crystal & space group & system & functional & remark & result \\
\hline
amorphous Ga-Zn oxide (Ga:Zn = 1:1) & - & Ga atom (neighbours O at 1.82, 1.93 and 1.95 Å; nearest metal Ga at 2.87 Å; 1.9 Å from the defect) with the most spin in its sphere at an O vacancy holding one H (charge 0; as H on metal; the missing O was bonded to 1 Ga and 3 Zn; nearest metals Zn at 1.8 Å, Zn at 1.9 Å, Ga at 1.9 Å, Ga at 2.9 Å and Zn at 3.0 Å) & LAK on r2SCAN geometries & a learned potential made the glass; it may ionize in a larger cell; this form is never the stable one in HSE06 & net s spin on the atom (in its PAW sphere) 0.196 electrons; net p spin on the atom (in its PAW sphere) 0.117 electrons; net d spin on the atom (in its PAW sphere) -0.001 electrons \\
reaction IrO(Cp)* → IrO* + (Cp)* on Ir(211) & - & - & harmonic transition-state theory on optB88-vdW//rev-vdW-DF2 & the same calculation in rev-vdW-DF2 missed its lab check on barriers; an adsorbate's ring lies on the surface, and has nearly left its metal; no saddle, as the path falls straight to the products & log10 of the forward rate constant in s⁻¹ (200 °C) 13.0; log10 of the forward rate constant in s⁻¹ (300 °C) 13.1; log10 of the forward rate constant in s⁻¹ (400 °C) 13.1 \\
amorphous ternary oxide containing indium and zinc in a mole ratio of 2 to 1 & - & O atom (bonded to 3 In; 3.34 Å from the defect) at an O vacancy with one H 3.1 Å away (charge -1; as H on metal; the missing O was bonded to 3 In; the metals nearest to the vacant site are In at 1.5 Å, In at 2.1 Å, In at 2.4 Å, Zn at 2.4 Å and In at 3.6 Å) & r2SCAN & such values missed their lab check; a learned potential made the glass; it may ionize in a larger cell; metals trap two of the electrons, and in HSE06 such forms are almost never as stable as charge +1; includes a lasting rearrangement of the glass & quadrupole coupling C_Q of ¹⁷O 3.85 MHz; field-gradient asymmetry η 0.55 \\
gaseous GaMe(NCO) & - & name: (isocyanato)(methyl)gallium & G0W0@ωB97X-D3(BJ)//ωB97X-D3(BJ) & not checked against measurements & binding energy of occupied level 7 (counted from the highest, with levels of like energy grouped) 15.4 eV; binding energy of occupied level 8 (counted from the highest, with levels of like energy grouped) 16.5 eV; binding energy of occupied level 9 (counted from the highest, with levels of like energy grouped) 17.5 eV; binding energy of occupied level 10 (counted from the highest, with levels of like energy grouped) 22.6 eV; binding energy of occupied level 11 (counted from the highest, with levels of like energy grouped) 26.7 eV; binding energy of occupied level 12 (counted from the highest, with levels of like energy grouped) 28.2 eV \\
Sr-doped m-Hf$_{0.75}$Zr$_{0.25}$O$_{2}$ (P21/c), 6.25 cat% Sr, with 3.12% compensating O vacancies & - & fully relaxed Hf$_{23}$Zr$_{7}$Sr$_{2}$O$_{62}$ supercell, one special quasi-random structure & HSE06 on r2SCAN+rVV10 geometries & not checked against measurements & energy relative to the polar Pca21 phase -42.2 meV per formula unit \\
Rh(111) (clean surface) & - & C atom (in C4H10NSi; bonded to 2 H, N and C; one of 2 alike) of reacted SiH3(NEt2) (split into C4H10NSi (on Rh) and 3 × H (on Rh)), coverage 1.01 × 10¹⁴ cm⁻² & PBEsol ΔSCF on r2SCAN+rVV10 geometries & its lab check passed, but had no case like this; other products may be lower; the hole is probably overscreened in this small cell & core-level C 1s binding energy (from the Fermi level, calibrated to one measured line) 285.60 eV \\
atomic-Si-covered Al/Cu-terminated η2-CuAl(001) surface (axes b < c < a) & - & 1.23 nm² surface supercell & rev-vdW-DF2 & not checked against measurements & mean formation energy per adsorbate (0.8 per nm², against SiH4(g) and H2(g)) -0.44 eV; mean formation energy per adsorbate (2.4 per nm², against SiH4(g) and H2(g)) -0.30 eV; mean formation energy per adsorbate (4.1 per nm², against SiH4(g) and H2(g)) -0.24 eV; mean formation energy per adsorbate (10.6 per nm², against SiH4(g) and H2(g)) -0.05 eV; mean formation energy per adsorbate (12.2 per nm², against SiH4(g) and H2(g)) -0.05 eV; mean formation energy per adsorbate (14.6 per nm², against SiH4(g) and H2(g)) -0.03 eV \\
molybdenum mononitride (MoN) & Pnma & vacancy-mediated bismuth diffusion, Mo-site substitution plus Mo vacancy, b < c < a cell convention & r2SCAN & this method missed its lab check; the perfect host can distort, which makes this less sure; a structure wasn't relaxed in its final electronic state & activation energy of diffusion at a fixed vacancy concentration 1.60 eV \\
wet chemical oxidation of the Ge-Si bond in SiGe (cluster model Ge(SiH$_{3}$)(OH)$_{2}$-SiH$_{3}$) by aqueous H$_{2}$O$_{2}$ & - & with 6 extra water molecules treated explicitly, 1 mol L⁻¹ etchant, oxidation via a multistep mechanism & PBE0-D3(BJ)/SMD//B3LYP-D4 & this method missed its lab check; ωB97M-V's barriers for Ge and SiGe are far above those from measured etch rates & log10 of the Eyring rate per bond in s⁻¹ (25 °C, 1 mol/L of etchant) -0.3 \\
zinc-blende AlP & F-43m & vanadium (V, which isn't a vacancy) on Al's site & HSE06 & this method missed its lab check on levels & emission width at 300 K (hole capture at charge -1) 0.28 eV \\
reaction Al(CH3CH(CH2)CH3)2Cl* → Al(CH3CH(CH2)CH3)Cl* + CH3CH(CH2)CH3* on Al/Cu-terminated θ-CuAl2(101) & - & - & harmonic transition-state theory on r2SCAN+rVV10//rev-vdW-DF2 & the same calculation in rev-vdW-DF2 missed its lab check on barriers & log10 of the forward rate constant in s⁻¹ (200 °C) 8.9; log10 of the forward rate constant in s⁻¹ (300 °C) 9.5; log10 of the forward rate constant in s⁻¹ (400 °C) 10.0; log10 of the backward rate constant in s⁻¹ (300 °C, per site at unit coverages) 8.4; log10 of the reaction probability per collision from the gas (300 °C) 0.0 \\
GaN(0001), with three Cl for every four top Ga atoms & - & reaction GaI* + Cl* + HI(g) → GaI2* + HCl(g) at a top Ga atom (originally bonded to 3 N and 2 Cl), 1.05 nm² cell & RPBE//r2SCAN+rVV10 & not checked against measurements; a state may be metastable; the polar slab has an unscreened field & reaction energy of the ligand's uptake 2.14 eV \\
CdSe:Al (wurtzite, P6₃mc) with Al replacing 1.39% of the Cd atoms (2.4×10²⁰ cm⁻³) & - & ordered doping with neutral centers, lattice parameters constrained to undoped r2SCAN+rVV10 values, excluding spin-orbit coupling & r2SCAN & the same calculation in HSE06 missed its lab check & theoretical change in the band gap (undoped host with as many electrons in jellium) -0.007 eV; rise of the absorption edge (undoped host with as many electrons in jellium) 0.900 eV; optical effective mass (undoped host with as many electrons in jellium) 0.260 m_e; unscreened plasma energy (undoped host with as many electrons in jellium) 1.14 eV \\
germanium (Ge) & Fd-3m & Al_Ge at the 90° Shockley partial, Burgers vector 1/6⟨112⟩, line along ⟨110⟩, glide plane (111), core structure: glide set, with the single-period reconstruction, one defect per 16.1 Å of line & HSE06 on r2SCAN geometries & the same calculation in r2SCAN missed its lab check in Si; an electronic state is unsure & binding energy to the dislocation (positive if they attract, Fermi level 0.04 eV above the valence band) 0.32 eV; binding energy to the dislocation (positive if they attract, Fermi level 0.61 eV above the valence band) 0.32 eV \\
interstitial O near the interface of amorphous HfO2 on amorphous InGaZn4O7 & - & 2.4 Å into the amorphous HfO2 from interface 1, bonded to 3 Hf + 1 O at charge +2, bonded to 4 Hf at charge -2 & TASK & one site in one model; a metastable level in HSE06; the glass itself may hold the carrier; includes a wider rearrangement of the stack; the defect moves or rebonds away from this site; not converged with the cell's size; the same calculation in HSE06 missed its lab check & transition level above valence band of amorphous InGaZn4O7 (-1/-2) 0.34 eV \\
alpha-alumina & R-3c & yttrium–zinc defect pair (Y$_\text{Al}$–Zn$_\text{Al}$), charge +2, spin 3/2, about C1 symmetry, nucleus: O with 3 Al at 1.87 to 2.01 Å, 4.75 Å from the atom with the most spin & HSE06 & the ground state is unsure & net p spin on the atom (in its PAW sphere) 0.563 electrons \\
platinum (Pt) & Fm-3m & step edge parallel to [010] between (100) terraces, single-layer height, without reconstruction & LDA on rescaled PBEsol geometries & the same calculation in r2SCAN+rVV10 missed its lab check; not converged with the slab's thickness or the k-mesh; sensitive to numerical error, as the lowest step costs so little & ratio of step energies (this one's per length to that of the step along [011]) 3.92 \\
cluster of 3 tungsten atoms on hydroxylated monoclinic HfO$_{2}$(-111) with terminal and bridging OH densities of 2.3 and 2.3 per nm² & - & unreacted adsorbed state & rev-vdW-DF2 & the same calculation in r2SCAN+rVV10 missed its lab check; rests on an intact structure that is metastable against reacting with the surface & energy of the heaped or upright form less the flat-lying form 0.60 eV \\
adsorbed Fe monomer at a type-B step (triangular microfacet) on Pd(111) & - & - & transition-state theory on PBEsol & the same calculation in r2SCAN+rVV10 missed its lab check on barriers; the adatom is metastable, as it's lower once it enters or rearranges the surface; only a scale, as the barrier is under 3 kT & rate per path of hopping on the terrace (400 °C) 2.4e+11 s⁻¹ \\
Mo(110)/w-Al$_{0.67}$Sc$_{0.33}$N(0001)/Mo(110) capacitor in short circuit & - & 8 cation planes thick, ordered alloy with zigzag chains of the rarer cation, bcc Mo strained to fit the film, single domain, with 1/3 F added for each outermost cation at its top interface, polarized away from the top interface & r2SCAN+rVV10 & not checked against measurements; an interface reacted & out-of-plane zero-field polarization of the structure in the film's middle (counted from the layered hexagonal structure) 107.4 μC/cm²; electric displacement field in the film's middle 108.2 μC/cm²; out-of-plane strain in the film's middle (relative to the bulk at the same in-plane lattice) 0.2 % \\
the reaction CH3OH* → CH2OH* + H* on Ru(0001) precovered with 2.9 tmm per nm² & - & 1.02 nm² cell, tmm: trimethylenemethane & r2SCAN+rVV10//rev-vdW-DF2 & the same calculation in rev-vdW-DF2 missed its lab check on clean surfaces' barriers & activation barrier from the adsorbed reactant 0.61 eV; reverse activation barrier from the separately adsorbed products 0.63 eV; energy of the transition state relative to the gas-phase reactant 0.31 eV \\
bare β-Ga2O3(010) & - & C atom (in C2H5; bonded to 2 H and C, and to Ga of the surface) of reacted AlEt3 (split into C4H10Al (on Ga and O) and C2H5 (on Ga)), coverage 0.73 per nm² & r2SCAN on r2SCAN+rVV10 geometries & the surface is metastable, as it has a lower form; other products may be lower & Bader charge of C (ground state) -0.35 e; Bader charge of C (with the core hole, counting its charge) -1.19 e; adsorbate's gain of Bader electrons with the core hole (which overstates the charge transfer) 0.41 \\
bilayer of α-In2Se3-type In2Te3 (fourfold side down) in AbBcA AbBcA stacking & - & bottom-up stacking notation, uppercase anions & HSE06-D3(BJ) on r2SCAN+rVV10 geometries & not checked against measurements; a layer's own planes slip at some shifts, so it may keep its form only by symmetry; sensitive to the layer spacing, which this method didn't relax & energy relative to AbBcA BcCaB stacking 211.97 meV per unit cell \\
silicon (Si) & Fd-3m & Mg_Si at the 90° Shockley partial, Burgers vector 1/6⟨112⟩, line along ⟨110⟩, glide plane (111), core structure: glide set, with the single-period reconstruction, one defect per 15.4 Å of line & r2SCAN & not checked against measurements & transition level above the bulk valence band (+1/0, in the bulk) 0.08 eV; transition level above the bulk valence band (0/-1, in the bulk) 0.28 eV; transition level above the bulk valence band (-1/-2, in the bulk) 0.60 eV \\
single layer of SnS-type SiSe & - & in a form that is relaxed from a start with the two planes slid opposite ways, and the metals close together between the chalcogens, on the polar form's lattice & PBEsol & not checked against measurements; the gap closes away from the polar form, so it's sensitive to the k-mesh; the gap closes, so it's sensitive to the k-mesh & energy relative to the polar form -722.69 meV per 4-atom cell \\
anatase TiO2 & I41/amd & Co on Ti's site, charge +1, spin 1, about Cs symmetry, nucleus: Ti with 6 O at 1.93 to 1.97 Å, 3.72 Å from the atom with the most spin & PBEsol on HSE06 geometries & hardly checked against measurements for such a metal; a lower, rearranged state exists; another electronic state than HSE06's & isotropic ⁴⁷Ti hyperfine coupling a -0.84 MHz; axial ⁴⁷Ti hyperfine coupling b (A∥ = a + 2b) -0.30 MHz \\
adsorbed Si$_{3}$H$_{8}$ → adsorbed SiH$_{3}$SiH$_{2}$SiH$_{2}$ + adsorbed H on Ni/Si-terminated NiSi(111) bearing 0.6 iPr-dad ligands per nm² & - & 1.54 nm² cell, iPr-dad: 1,4-diisopropyl-1,4-diazabutadiene & optB88-vdW//rev-vdW-DF2 & the same calculation in rev-vdW-DF2 missed its lab check on clean surfaces' barriers; an adsorbed state may be short-lived; getting through the layer probably has a higher barrier; no saddle, as the path falls straight to the products & energy of the proposed path's top above the adsorbed reactant 0.15 eV \\
hafnon (hafnium silicate) & - & scandium incorporated on the hafnium sublattice (Sc$_\text{Hf}$), μ$_{tot}$(q = 0) = 1 μB, μ$_{tot}$(q = -1) = 0 μB & HISS & the same atoms are lower as another defect; such values missed their lab check & effective phonon energy (charge 0, along the 0/-1 configuration coordinate) 33 meV; relaxation energy (charge -1, from the geometry of charge 0) 1.67 eV; Huang Rhys factor (charge -1, from the geometry of charge 0) 40; effective phonon energy (charge -1, along the 0/-1 configuration coordinate) 37 meV; emission width at 0 K (electron capture at charge 0) 0.65 eV \\
4H-silicon carbide & P6$_{3}$mc & boron–gallium defect pair (B$_\text{C}$–Ga$_\text{Si}$), 4H polytype, charge -1, spin 1/2, on the hexagonal site of Si and the quasi-cubic site of C, about Cs symmetry, nucleus: Si with 3 C at 1.89 to 1.90 Å and 1 B at 1.91 Å, 1.91 Å from the atom with the most spin, mean of 2 alike & DD-PBE0 on HSE06 geometries & the isotropic part lacks core polarization & isotropic ²⁹Si hyperfine coupling a 16.2 MHz; axial ²⁹Si hyperfine coupling b (A∥ = a + 2b) -2.22 MHz \\
Hf(NMe2)4 adsorbed on amorphous Ta2O5 with 4.7 OH per nm² & - & coverage 0.79 per nm², reacted: HfC8H26N4 (with H2 from the surface, on O) & rev-vdW-DF2//r2SCAN+rVV10 & not checked against measurements; one small patch, and a learned potential made the glass; the surface is metastable, as it has a lower form; other products may be lower & reactive adsorption energy from the gas (negative if exothermic) -3.80 eV \\
amorphous 3:2:1 indium-gallium-zinc oxide & - & O atom (bonded to 3 In and 1 Zn at 1.97 to 2.17 Å), melt-quench model no. 8, without defects & r2SCAN with semicore states & such values missed their lab check; a learned potential made the glass; the sign means little, as η is near 1 & quadrupole coupling C_Q of ¹⁷O 2.82 MHz \\
HZO (HfZrO$_{4}$) & Pc & scandium incorporated on the hafnium sublattice (Sc$_\text{Hf}$), polar orthorhombic phase, Hf and Zr in alternate (001) planes, charge 0, spin 1/2, about C1 symmetry, nucleus: O with 1 Hf at 2.02 Å, 1 Zr at 2.12 Å and 1 Sc at 2.16 Å, 2.69 Å from the atom with the most spin & DD-PBE0 on HSE06 geometries & a lower, rearranged state exists & isotropic ¹⁷O hyperfine coupling a -6.15 MHz; axial ¹⁷O hyperfine coupling b (A∥ = a + 2b) -8.21 MHz; net spin on the atom (in its Voronoi cell) 0.047 electrons \\